compound; space group; case; method; result
fluorite CaF2; -; Ga_Ca; DFT (r2SCAN); net atomic charge of Ga from Bader analysis, defect charge state -3 -0.45 e
Aurivillius-phase SrBi2Ta2O9; Cmc21; Ga_Sr; DFT (r2SCAN); "net atomic charge of Ga from Bader analysis, defect charge state +1 1.90 e; net atomic charge of Ga from Bader analysis, defect charge state -1 0.81 e"